DFT results

- reaction Al(acac)Cl2* → AlCl2* + acac* on Al-terminated θ-CuAl2(001), acac: acetylacetonate: harmonic transition-state theory on r2SCAN+rVV10//rev-vdW-DF2 (remark: the same calculation in rev-vdW-DF2 missed its lab check on barriers; an adsorbate has partly split; DFT didn't follow the whole path) log10 of the forward rate coefficient in s⁻¹ at 200 °C 2.9, log10 of the forward rate coefficient in s⁻¹ at 300 °C 4.8, log10 of the forward rate coefficient in s⁻¹ at 400 °C 6.1
- the reaction C2H2* + O* → CHC* + OH* on Mo(321): harmonic transition-state theory on r2SCAN+rVV10//rev-vdW-DF2 (remark: the same calculation in rev-vdW-DF2 missed its lab check on barriers) log10 of the forward rate constant in s⁻¹ at 200 °C, per site at unit coverages -1.9, log10 of the forward rate constant in s⁻¹ at 300 °C, per site at unit coverages 0.7, log10 of the forward rate constant in s⁻¹ at 400 °C, per site at unit coverages 2.6, log10 of the backward rate constant in site⁻¹ s⁻¹ at 300 °C and unit coverages 4.3
- reaction of adsorbed Al(C2H5)3Cl with adsorbed Ti(CH3)Cl2 to give adsorbed Al(C2H5)2Cl and adsorbed Ti(C2H5)(CH3)Cl2 on Al-terminated γ-TiAl(110): harmonic transition-state theory on rev-vdW-DF2 (remark: this method missed its lab check on barriers) log10 of the forward rate constant in s⁻¹ at 200 °C, per site at unit coverages 7.7, log10 of the forward rate constant in s⁻¹ at 300 °C, per site at unit coverages 8.4, log10 of the forward rate constant in s⁻¹ at 400 °C, per site at unit coverages 8.8, log10 of the backward rate constant in site⁻¹ s⁻¹ at 300 °C and unit coverages 3.2
- RhO(chd)* → RhO* + chd* on the Rh(111) surface, chd: 1,3-cyclohexadiene: harmonic transition-state theory on rev-vdW-DF2 (remark: this method missed its lab check on barriers; DFT didn't follow the whole path) log10 of the forward rate coefficient in s⁻¹ at 200 °C 3.5, log10 of the forward rate coefficient in s⁻¹ at 300 °C 4.9, log10 of the forward rate coefficient in s⁻¹ at 400 °C 5.9, log10 of the backward rate constant in site⁻¹ s⁻¹ at 300 °C and unit coverages 7.5
- SiHCH3(ads) → CH3(ads) + SiH(ads) on Mo3Si(110) with Si termination: harmonic transition-state theory on r2SCAN+rVV10//rev-vdW-DF2 (remark: the same calculation in rev-vdW-DF2 missed its lab check on barriers) log10 of the forward rate coefficient in s⁻¹ at 200 °C -0.9, log10 of the forward rate coefficient in s⁻¹ at 300 °C 1.4, log10 of the forward rate coefficient in s⁻¹ at 400 °C 3.1, log10 of the backward rate constant in site⁻¹ s⁻¹ at 300 °C and unit coverages 4.0
- elementary step CH3C* → CH2C* + H* on the Ni-terminated (100) surface of δ-Ni2Si (axes b < a < c): harmonic transition-state theory on optB88-vdW//rev-vdW-DF2 (remark: the same calculation in rev-vdW-DF2 missed its lab check on barriers) log10 of the forward rate coefficient in s⁻¹ at 200 °C 8.9, log10 of the forward rate coefficient in s⁻¹ at 300 °C 9.7, log10 of the forward rate coefficient in s⁻¹ at 400 °C 10.2, log10 of the backward rate constant in site⁻¹ s⁻¹ at 300 °C and unit coverages 9.1
- *Al(C2H5)I → *Al(C2H5) + *I on the Al/Sc-terminated Al3Sc(111) facet: harmonic transition-state theory on rev-vdW-DF2 (remark: this method missed its lab check on barriers) log10 of the forward rate coefficient in s⁻¹ at 200 °C 12.2, log10 of the forward rate coefficient in s⁻¹ at 300 °C 12.3, log10 of the forward rate coefficient in s⁻¹ at 400 °C 12.3, log10 of the backward rate constant in site⁻¹ s⁻¹ at 300 °C and unit coverages 11.2
- loss of one I atom from adsorbed SiBrI2 to the surface, forming SiBrI* and I*, on Si-terminated NbSi2(10-12): harmonic transition-state theory on r2SCAN+rVV10//rev-vdW-DF2 (remark: the same calculation in rev-vdW-DF2 missed its lab check on barriers) log10 of the forward rate coefficient in s⁻¹ at 200 °C 11.8, log10 of the forward rate coefficient in s⁻¹ at 300 °C 11.9, log10 of the forward rate coefficient in s⁻¹ at 400 °C 12.0, log10 of the backward rate constant in site⁻¹ s⁻¹ at 300 °C and unit coverages 6.2
- the reaction BBB* → B2* + B* on Si-terminated IrSi(011) (axes b < a < c): harmonic transition-state theory on rev-vdW-DF2 (remark: this method missed its lab check on barriers; the saddle has no imaginary mode on a rigid slab) log10 of the forward rate coefficient in s⁻¹ at 200 °C 5.7, log10 of the forward rate coefficient in s⁻¹ at 300 °C 6.9, log10 of the forward rate coefficient in s⁻¹ at 400 °C 7.8, log10 of the backward rate constant in site⁻¹ s⁻¹ at 300 °C and unit coverages 9.7
- the reaction CHOH* → COH* + H* on Ru/Si-terminated CsCl-type RuSi(110): harmonic transition-state theory on rev-vdW-DF2 (remark: this method missed its lab check on barriers) log10 of the forward rate coefficient in s⁻¹ at 200 °C 7.0, log10 of the forward rate coefficient in s⁻¹ at 300 °C 7.9, log10 of the forward rate coefficient in s⁻¹ at 400 °C 8.7, log10 of the backward rate constant in site⁻¹ s⁻¹ at 300 °C and unit coverages 8.1
- reaction Hf(N(CH3)2)4(NH)* → Hf(N(CH3)2)4* + NH* on Hf/N-terminated HfN(100): harmonic transition-state theory on rev-vdW-DF2 (remark: this method missed its lab check on barriers; the program warned about an electronic state) log10 of the forward rate coefficient in s⁻¹ at 200 °C -7.5, log10 of the forward rate coefficient in s⁻¹ at 300 °C -3.9, log10 of the forward rate coefficient in s⁻¹ at 400 °C -1.3, log10 of the backward rate constant in site⁻¹ s⁻¹ at 300 °C and unit coverages 11.1
- decomposition of surface-bound NH3 to surface-bound NH2 and hydrogen adatom on Ru(10-11): harmonic transition-state theory on rev-vdW-DF2 (remark: this method missed its lab check on barriers) log10 of the forward rate coefficient in s⁻¹ at 200 °C 4.3, log10 of the forward rate coefficient in s⁻¹ at 300 °C 5.6, log10 of the forward rate coefficient in s⁻¹ at 400 °C 6.5, log10 of the backward rate constant in site⁻¹ s⁻¹ at 300 °C and unit coverages 1.7, log10 of the reactive uptake coefficient per gas-surface collision at T = 300 °C -0.1
- iodine abstraction by the Si-terminated NiSi2(111) surface (SiI3N(C(CH3)(NCH(CH3)2))(CH(CH3)2)* → SiI2N(C(CH3)(NCH(CH3)2))(CH(CH3)2)* + I*): harmonic transition-state theory on rev-vdW-DF2 (remark: this method missed its lab check on barriers; a lower, chelated state may have been missed; the barrier may be too low, as DFT didn't follow the whole path) log10 of the forward rate coefficient in s⁻¹ at 200 °C 10.4, log10 of the forward rate coefficient in s⁻¹ at 300 °C 10.8, log10 of the forward rate coefficient in s⁻¹ at 400 °C 11.1
- reaction Ir(CH2CHCHCH2)(Cp)* + O* → Ir(Cp)* + CH2CHCH(CH2)O* on Ir(111): harmonic transition-state theory on r2SCAN+rVV10//rev-vdW-DF2 (remark: the same calculation in rev-vdW-DF2 missed its lab check on barriers; the path may rise further; only an estimate, as no saddle converged) log10 of the forward rate constant in s⁻¹ at 200 °C, per site at unit coverages 3.6, log10 of the forward rate constant in s⁻¹ at 300 °C, per site at unit coverages 5.3, log10 of the forward rate constant in s⁻¹ at 400 °C, per site at unit coverages 6.5, log10 of the backward rate constant in site⁻¹ s⁻¹ at 300 °C and unit coverages -19.8
- AlH* dissociation to Al* and H* on the Co(0001) surface: harmonic transition-state theory on rev-vdW-DF2 (remark: this method missed its lab check on barriers; the saddle is mainly another motion than the bond's breaking) log10 of the forward rate coefficient in s⁻¹ at 200 °C 6.0, log10 of the forward rate coefficient in s⁻¹ at 300 °C 7.2, log10 of the forward rate coefficient in s⁻¹ at 400 °C 8.0, log10 of the backward rate constant in site⁻¹ s⁻¹ at 300 °C and unit coverages 6.6
- reaction SiH* → H* + Si* on Ni/Si-terminated NiSi(010) (axes b < a < c): harmonic transition-state theory on r2SCAN+rVV10//rev-vdW-DF2 (remark: the same calculation in rev-vdW-DF2 missed its lab check on barriers) log10 of the forward rate coefficient in s⁻¹ at 200 °C 11.9, log10 of the forward rate coefficient in s⁻¹ at 300 °C 12.0, log10 of the forward rate coefficient in s⁻¹ at 400 °C 12.1, log10 of the backward rate constant in site⁻¹ s⁻¹ at 300 °C and unit coverages 10.3
- reaction Al(C2H5)(Cp)* → Al(C2H5)* + (Cp)* on Al-terminated RuAl(100): harmonic transition-state theory on rev-vdW-DF2 (remark: this method missed its lab check on barriers; the barrier may be too low, as DFT didn't follow the whole path) log10 of the forward rate coefficient in s⁻¹ at 200 °C 3.2, log10 of the forward rate coefficient in s⁻¹ at 300 °C 5.0, log10 of the forward rate coefficient in s⁻¹ at 400 °C 6.2, log10 of the backward rate constant in site⁻¹ s⁻¹ at 300 °C and unit coverages 6.1
- WBr5* + SiI3* → WBr4* + SiBrI3* step on the (112) surface of tetragonal WSi2 with Si termination: harmonic transition-state theory on RPBE//rev-vdW-DF2 (remark: only an estimate, as no saddle converged) log10 of the forward rate constant in s⁻¹ at 200 °C, per site at unit coverages -0.7, log10 of the forward rate constant in s⁻¹ at 300 °C, per site at unit coverages 1.7, log10 of the forward rate constant in s⁻¹ at 400 °C, per site at unit coverages 3.3
- CH2CHCHCHCHCHCC + O → CHCHCHCHCHCHCC + OH reaction with all species adsorbed on Cu(111): harmonic transition-state theory on RPBE//rev-vdW-DF2 log10 of the forward rate constant in s⁻¹ at 200 °C, per site at unit coverages 0.7, log10 of the forward rate constant in s⁻¹ at 300 °C, per site at unit coverages 2.8, log10 of the forward rate constant in s⁻¹ at 400 °C, per site at unit coverages 4.3, log10 of the backward rate constant in site⁻¹ s⁻¹ at 300 °C and unit coverages 7.2
- *SiCl → *Cl + *Si on TiSi2(111) (C54 phase, Si-terminated): harmonic transition-state theory on r2SCAN+rVV10//rev-vdW-DF2 (remark: the same calculation in rev-vdW-DF2 missed its lab check on barriers) log10 of the forward rate coefficient in s⁻¹ at 200 °C 7.1, log10 of the forward rate coefficient in s⁻¹ at 300 °C 8.1, log10 of the forward rate coefficient in s⁻¹ at 400 °C 8.8
- the reaction Mo(NH2)Cl5* → Mo(NH2)Cl4* + Cl* on Mo/N-terminated β-Mo2N(001): harmonic transition-state theory on rev-vdW-DF2 (remark: this method missed its lab check on barriers) log10 of the forward rate coefficient in s⁻¹ at 200 °C 10.7, log10 of the forward rate coefficient in s⁻¹ at 300 °C 11.2, log10 of the forward rate coefficient in s⁻¹ at 400 °C 11.5, log10 of the backward rate constant in site⁻¹ s⁻¹ at 300 °C and unit coverages -15.5
- *CH3CHCH3 → *CH3CCH3 + *H on the N/Ti-terminated TiN(100) facet: harmonic transition-state theory on rev-vdW-DF2 (remark: this method missed its lab check on barriers) log10 of the forward rate coefficient in s⁻¹ at 200 °C -4.0, log10 of the forward rate coefficient in s⁻¹ at 300 °C -1.0, log10 of the forward rate coefficient in s⁻¹ at 400 °C 1.2, log10 of the backward rate constant in site⁻¹ s⁻¹ at 300 °C and unit coverages 11.3
- *SiH2Cl2 → *SiH2Cl + *Cl on the Si/Ti-terminated Ti5Si3(0001) facet: harmonic transition-state theory on rev-vdW-DF2 (remark: this method missed its lab check on barriers; the program warned about an electronic state; the barrier may be too low, as DFT didn't follow the whole path; it probably has a faster way to split) log10 of the forward rate coefficient in s⁻¹ at 200 °C 12.3, log10 of the forward rate coefficient in s⁻¹ at 300 °C 12.4, log10 of the forward rate coefficient in s⁻¹ at 400 °C 12.5, log10 of the backward rate constant in site⁻¹ s⁻¹ at 300 °C and unit coverages -2.4, log10 of the reactive uptake coefficient per gas-surface collision at T = 300 °C 0.0
- HF* dissociation to F* and H* on the W(110) surface: harmonic transition-state theory on rev-vdW-DF2 (remark: this method missed its lab check on barriers) log10 of the forward rate coefficient in s⁻¹ at 200 °C 12.3, log10 of the forward rate coefficient in s⁻¹ at 300 °C 12.2, log10 of the forward rate coefficient in s⁻¹ at 400 °C 12.2, log10 of the backward rate constant in site⁻¹ s⁻¹ at 300 °C and unit coverages -1.1, log10 of the reactive uptake coefficient per gas-surface collision at T = 300 °C -0.1
- *SiFI3 → *SiFI2 + *I on the Co/Si-terminated CoSi(100) facet: harmonic transition-state theory on RPBE//rev-vdW-DF2 (remark: the barrier may be too low, as DFT didn't follow the whole path) log10 of the forward rate coefficient in s⁻¹ at 200 °C 11.7, log10 of the forward rate coefficient in s⁻¹ at 300 °C 11.8, log10 of the forward rate coefficient in s⁻¹ at 400 °C 11.9, log10 of the backward rate constant in site⁻¹ s⁻¹ at 300 °C and unit coverages 5.8, log10 of the reactive uptake coefficient per gas-surface collision at T = 300 °C 0.0
- elementary step SiCH3(ads) + H(ads) → CH4(ads) + Si(ads) on Ni(111): harmonic transition-state theory on RPBE//rev-vdW-DF2 log10 of the forward rate constant in s⁻¹ at 200 °C, per site at unit coverages -10.3, log10 of the forward rate constant in s⁻¹ at 300 °C, per site at unit coverages -6.2, log10 of the forward rate constant in s⁻¹ at 400 °C, per site at unit coverages -3.3, log10 of the backward rate constant in site⁻¹ s⁻¹ at 300 °C and unit coverages -2.7
- dissociation of adsorbed SiFI into adsorbed SiF and an adsorbed I atom on Si-terminated PtSi(011) (axes b < a < c): harmonic transition-state theory on RPBE//rev-vdW-DF2 log10 of the forward rate coefficient in s⁻¹ at 200 °C 11.6, log10 of the forward rate coefficient in s⁻¹ at 300 °C 11.8, log10 of the forward rate coefficient in s⁻¹ at 400 °C 11.9, log10 of the backward rate constant in site⁻¹ s⁻¹ at 300 °C and unit coverages 7.7
- step TiF4* + H* → TiF3* + HF* on Al3Ti(110) with Al termination: harmonic transition-state theory on rev-vdW-DF2 (remark: this method missed its lab check on barriers; the saddle is only one stage's, and another may be higher; DFT didn't follow the whole path) log10 of the forward rate constant in s⁻¹ at 200 °C, per site at unit coverages -10.6, log10 of the forward rate constant in s⁻¹ at 300 °C, per site at unit coverages -6.1, log10 of the forward rate constant in s⁻¹ at 400 °C, per site at unit coverages -2.9, log10 of the backward rate constant in site⁻¹ s⁻¹ at 300 °C and unit coverages 11.2
- the reaction AlH(N(CH3)2)* → AlH* + N(CH3)2* on Al/Rh-terminated RhAl(110): harmonic transition-state theory on optB88-vdW//rev-vdW-DF2 (remark: the same calculation in rev-vdW-DF2 missed its lab check on barriers) log10 of the forward rate coefficient in s⁻¹ at 200 °C 1.9, log10 of the forward rate coefficient in s⁻¹ at 300 °C 3.5, log10 of the forward rate coefficient in s⁻¹ at 400 °C 4.7, log10 of the backward rate constant in site⁻¹ s⁻¹ at 300 °C and unit coverages 10.9
- the reaction SiHN(C(CH3)(NCH(CH3)2))(CH(CH3)2)* → SiN(C(CH3)(NCH(CH3)2))(CH(CH3)2)* + H* on Co/Si-terminated CoSi2(110): harmonic transition-state theory on optB88-vdW//rev-vdW-DF2 (remark: the same calculation in rev-vdW-DF2 missed its lab check on barriers; the saddle has no imaginary mode on a rigid slab; the surface itself rearranges) log10 of the forward rate coefficient in s⁻¹ at 200 °C 6.9, log10 of the forward rate coefficient in s⁻¹ at 300 °C 8.1, log10 of the forward rate coefficient in s⁻¹ at 400 °C 8.9, log10 of the backward rate constant in site⁻¹ s⁻¹ at 300 °C and unit coverages 4.0
- Al(CH3)F(ads) → AlF(ads) + CH3(ads) on Al3Ta(110) with Al termination: harmonic transition-state theory on RPBE//rev-vdW-DF2 (remark: the saddle has no imaginary mode on a rigid slab) log10 of the forward rate coefficient in s⁻¹ at 200 °C 4.7, log10 of the forward rate coefficient in s⁻¹ at 300 °C 6.2, log10 of the forward rate coefficient in s⁻¹ at 400 °C 7.2, log10 of the backward rate constant in site⁻¹ s⁻¹ at 300 °C and unit coverages 10.6
- reaction Ta(N(CH3)2)2N* → Ta(N(CH3)2)N* + N(CH3)2* on N-terminated ε-TaN(10-11): harmonic transition-state theory on rev-vdW-DF2 (remark: this method missed its lab check on barriers) log10 of the forward rate coefficient in s⁻¹ at 200 °C 2.5, log10 of the forward rate coefficient in s⁻¹ at 300 °C 4.3, log10 of the forward rate coefficient in s⁻¹ at 400 °C 5.7, log10 of the backward rate constant in site⁻¹ s⁻¹ at 300 °C and unit coverages 6.7